{"formula": "decomposition of surface-bound CH3CH2OH to surface-bound CH3CH2O and H on Ir(111) with 7.8 coadsorbed Cl atoms per nm²", "case": "surface cell area 1.03 nm²", "xc": "optB88-vdW//rev-vdW-DF2", "remark": "the same calculation in rev-vdW-DF2 missed its lab check on clean surfaces' barriers; the layer rearranges into a higher form than its reference, and a lower one may exist; the search may have missed a lower arrangement of the layer", "activation energy (E_a) relative to the adsorbed reactant state [eV]": 1.40, "activation barrier for the back reaction starting from separately adsorbed products [eV]": 0.46, "transition-state energy relative to the gas-phase reactant [eV]": 0.60, "E_TS(covered) − E_TS(clean), both relative to the gas phase [eV]": 0.67}
{"formula": "reaction Ir(C2H4)2(Cp)* → Ir(C2H4)2* + (Cp)* on Si-terminated IrSi(011) (axes b < a < c)", "xc": "rev-vdW-DF2", "remark": "this method puts whole depositions too far uphill", "surface reaction energy ΔE, each adsorbate in its own cell [eV]": -1.25}
{"formula": "zinc-blende InP", "sg": "F-43m", "case": "In-site Cr (Cr_In), charge state 0, 3 unpaired spins", "xc": "DFT (r2SCAN)", "remark": "rough, as its electronic state depends on the k-points", "Cr–P distance to the 3 nearest P neighbors [Å]": 2.39, "force constant k of the Cr–P stretch (3 nearest P atoms) [eV/Å²]": 5.7, "distance between Cr and its 4th closest P neighbour [Å]": 2.41, "k_stretch(Cr–P) for the 4th nearest P [eV/Å²]": 5.1}
{"formula": "amorphous InZnO_x (In/Zn = 1/1)", "case": "O atom (bonded to 2 In and 2 Zn; to 1 In and 2 Zn without the defect; 3.11 Å from the defect) at an O vacancy (charge 0; the missing O was bonded to 2 In and 2 Zn; nearest metals In at 1.4 Å, Zn at 1.7 Å, In at 2.6 Å, Zn at 2.7 Å and Zn at 3.0 Å)", "xc": "DFT (r2SCAN)", "remark": "not checked against measurements; a learned potential made the glass; it may ionize in a larger cell; with the core hole its sign may differ", "O 1s binding energy shift in the initial-state approximation, relative to the O mean in the pristine film [eV]": 0.02, "initial-state O 1s core-level binding energy shift relative to the same atom in the defect-free structure [eV]": -0.07}
{"formula": "c-BN", "case": "vacancy–H defect pair (V_B–H_i), charge -1, spin 1/2, about Cs symmetry, nucleus: N with 4 B at 1.56 to 1.58 Å, 2.43 Å from the atom with the most spin", "xc": "r2SCAN on HSE06 geometries", "¹⁴N nuclear quadrupole coupling constant [MHz]": 0.12, "net spin within the atom's Voronoi cell [electrons]": 0.041}
{"formula": "encounter complex in the gas-phase protolytic reaction of ScCl3 with CH3CH2OH yielding Sc(CH3CH2O)Cl2 and HCl", "case": "singlet state", "xc": "ωB97M-V//ωB97X-D3(BJ)", "remark": "not checked against measurements", "enthalpy at 298 K with respect to the infinitely separated reactants [kJ/mol]": -145.8}
{"formula": "bare Rh(111)", "case": "C atom (bonded to 3 H and C; one of 3 alike) of intact adsorbed tBuNH2, coverage 1.01 per nm²", "xc": "RPBE ΔSCF on r2SCAN+rVV10 geometries", "remark": "not checked against measurements", "core-level C 1s binding-energy shift (relative to C bonded to 3 H and C in gaseous tBuNH2, after adding the adsorbate-free surface's work function) [eV]": -0.79}
{"formula": "amorphous GaZnO_x (Ga/Zn = 5/1)", "case": "O atom (of a hydroxyl; neighbours Ga at 1.83 Å (which has 4 O), Ga at 1.92 Å (3 O); H at 1.054 Å; 1.05 Å from the defect) at interstitial H (charge -1; as a hydroxyl; nearest metals Ga at 2.3 Å, Ga at 2.4 Å, Ga at 2.6 Å, Ga at 2.7 Å and Zn at 3.1 Å)", "xc": "DFT (r2SCAN)", "remark": "not checked against measurements; a learned potential made the glass; metals trap two of the electrons; without the cell's charged background, about 0.2 eV higher per unit of positive charge; with the core hole its sign may differ", "O 1s binding energy shift in the initial-state approximation, relative to the O mean in the pristine film [eV]": 0.42, "initial-state O 1s core-level binding energy shift relative to the same atom in the defect-free structure [eV]": 0.72}
{"formula": "monoclinic HfO2", "sg": "P21/c", "case": "Si on Hf's site next to Si on Hf's site, net spin 1 μB at charge -1 and 0 μB at charge -2", "xc": "hybrid DFT (HSE06)", "remark": "one charge is never the lowest (negative U); the host also self-traps holes; such values missed their lab check", "full width at half maximum of the emission band at 0 K for hole capture at charge -2 [eV]": 0.60}
{"formula": "tetragonal polymorph of ZrO2 (P42/nmc) with 12.5% of its cation sites taken by Sc and 6.25% by Mo", "case": "zero pressure, one Zr26Sc4Mo2O64 SQS", "xc": "DFT (r2SCAN)", "remark": "not checked against measurements", "⟨ε_∞⟩": 5.12}
{"formula": "amorphous InZnO_x (In/Zn = 1/2)", "case": "Zn atom (with a share of the trapped electrons; neighbours O at 2.00, 2.08 and 2.24 Å; nearest metal Zn at 2.44 Å; 1.53 Å from the defect) at an O vacancy (charge 0; the missing O was bonded to 3 Zn; nearest metals Zn at 1.5 Å, Zn at 1.7 Å, Zn at 1.7 Å, Zn at 2.9 Å and Zn at 3.2 Å)", "xc": "LAK on r2SCAN geometries", "remark": "such values missed their lab check; a learned potential made the glass; the sign means little, as η is near 1", "QCC C_Q for Zn-67 [MHz]": -22.0, "EFG asymmetry parameter η": 0.94}
{"formula": "amorphous GaZnO_x (Ga/Zn = 1/2)", "case": "O atom (neighbours Zn at 1.95 Å (which has 4 O), Zn at 2.00 Å (4 O), Ga at 2.04 Å (4 O), Zn at 2.05 Å (4 O); 2.57 Å from the defect) at interstitial H (charge -1; as H on metal; nearest metals Ga at 1.7 Å, Zn at 1.7 Å, Ga at 2.6 Å, Zn at 2.9 Å and Zn at 3.3 Å)", "xc": "r2SCAN ΔSCF", "remark": "not checked against measurements; a learned potential made the glass; usually not the lowest form at this charge; without the cell's charged background, about 0.2 eV higher per unit of positive charge", "O 1s core-level binding energy shift relative to the O average in the defect-free film [eV]": -0.01}